Computed values

MnCoPd3Fe3 (Pmm2) was studied in SevenNet-l3i5 (machine-learned potential), where its bulk modulus equals 166 GPa. AgCrTe₂ (R3m) (under biaxial strain of +1% in the (0001) plane) was studied in r2SCAN+rVV10, where its volume equals 26 Å³/atom. Within r2SCAN, NaLuTi₂O₆ (Amm2) is found to have a hole mass (harmonic mean over directions) of 1.491 m_e. TiRuO₄ (P4̄2₁m) (uniaxial strain ε = +0.5% along [001]) was studied in PBE, where its calculated band gap equals 0.0 eV. Within PBE+D3(BJ), In₆TeSSe₄ (Cm) (under biaxial strain of -2.4% in the (001) plane) is found to have an energy relative to the unstrained cell of 5.980 meV/atom and a mean in-plane stress, positive in tension of -1.490 GPa. MnFe₄Pd₂Ni₃ (P4mm) (uniaxial strain ε = +2.25% along [100]) was studied in PBE, where its magnetic moment equals 1.8 μB/atom. Within HSE06@PBE, KCNTe (Pbcm) is found to have a calculated smallest direct gap of 3.824 eV. Within bond-order (force field), ZnCdTe₂ (P3m1) (uniaxial strain ε = -0.75% along [112̄0]) is found to have an energy relative to the unstrained cell of 0.002 meV/atom and a uniaxial stress, positive in tension of -0.185 GPa. Within LAK, 4H-Ge (P6₃/mmc) is found to have a calculated smallest direct gap of 0.169 eV. Within PBEsol, CdZnSi2S6 (R3) is found to have a lattice constant a of 6.002 Å, a lattice constant c of 17.72 Å, a density of 3.843 g/cm³, a mean distance to the nearest neighbour of 2.280 Å, a shortest distance from Cd to its first shell of neighbours of 2.536 Å and a longest distance from Cd to its first shell of neighbours of 2.536 Å. Al₃B₅N₈ (C2) (under biaxial strain of +3% in the (100) plane) was studied in rev-vdW-DF2 (remark: doubtful), where its energy relative to the unstrained cell equals 28.83 meV/atom. Within LDA, SrPbSe₂ (R3̄m) is found to have a volume of 29 Å³/atom. ZnSiN₂ (R3m) was studied in PBE+D3(BJ) (remark: doubtful), where its static dielectric constant equals 11. Within PBE, HfZrO4 (P-4m2) (+1.12% shear strain between [110] and [001]) is found to have a mean distance to the nearest neighbour of 2.068 Å, a shortest distance from Hf to its first shell of neighbours of 2.062 Å and a longest distance from Hf to its first shell of neighbours of 2.071 Å. NiO (R-3m) was studied in rSCAN, where its magnetic moment equals 0.0 μB/atom. Within PBEsol, a freestanding sheet of ZrSnS₂Se₂ (biaxially strained in plane by +1.5%) (remark: doubtful) is found to have a work function of 6.1 eV.